DFT results

LDA run on KLi2As in R-3m, Se substituting for As, 1 in 16 (remark: doubtful) finished: total spin magnetic moment of the cell = 0.005 μ_B, maximum site-projected spin moment = 0.000 μ_B
LDA+U run on fergusonite GdNbO4, rhenium dopant on a niobium site (ReNb), 1-in-4 replacement finished: total spin magnetic moment of the cell = 30 μ_B, maximum site-projected spin moment = 6.876 μ_B
r²SCAN+D3(BJ)-ATM run on pyrochlore Ca2Ta2O7, bismuth dopant on a calcium site (BiCa), 1-in-8 replacement (remark: doubtful: the moment doesn't fit the electron count, so bands are partly filled on this k-mesh) finished: total spin magnetic moment of the cell = 0.549 μ_B, maximum site-projected spin moment = 0.090 μ_B
SCAN+rVV10 run on ordered AgAlS0.5Se1.5 in C2, phosphorus dopant on a sulfur site (PS), 1-in-4 replacement finished: total spin magnetic moment of the cell = 1 μ_B, maximum site-projected spin moment = 0.236 μ_B
HISS run on Sr3TiCr2O9 in P3m1, neutral strontium vacancy (VSr) (site 1 of 2), calculated in a cell of 45 atoms finished: total spin magnetic moment of the cell = 2 μ_B, maximum site-projected spin moment = 1.712 μ_B
PBEsol run on RuIr3 in I4/mmm, Co substituting for Ru, 1 in 8 (remark: doubtful) finished: total spin magnetic moment of the cell = 1.91 μ_B
MS-PBEl run on rock salt CdS in Fm-3m, carbon dopant on a sulfur site (CS), 1-in-16 replacement (remark: doubtful) finished: total spin magnetic moment of the cell = 2 μ_B, maximum site-projected spin moment = 0.512 μ_B
PBEsol run on Ge2N2O in Cm, silver dopant on a germanium site (AgGe), 1-in-12 replacement (remark: doubtful: it relaxed to a cell whose proportions differ from the given one's by over 8%) finished: total spin magnetic moment of the cell = 1 μ_B, maximum site-projected spin moment = 0.292 μ_B
HSE06 run on Fe4CoGe2 in R-3m, neutral germanium vacancy (VGe), calculated in a cell of 28 atoms (remark: doubtful) finished: total spin magnetic moment of the cell = 52.31 μ_B
mBEEF run on CrHfCN in Cm, neutral carbon vacancy (VC), calculated in a cell of 32 atoms (remark: doubtful) finished: total spin magnetic moment of the cell = 0.250 μ_B, maximum site-projected spin moment = 3.016 μ_B
PBEsol run on ordered Cd0.25Zn0.75S0.75Se0.25 in P3m1, neutral zinc vacancy (VZn) (site 5 of 6), calculated in a cell of 48 atoms (remark: doubtful: the moment doesn't fit the electron count, so bands are partly filled on this k-mesh) finished: total spin magnetic moment of the cell = 0.750 μ_B, maximum site-projected spin moment = 0.144 μ_B
Hartree-Fock run on Cs2UBr6 in Fm-3m, tantalum dopant on a uranium site (TaU), 1-in-4 replacement finished: total spin magnetic moment of the cell = 7 μ_B, maximum site-projected spin moment = 2.029 μ_B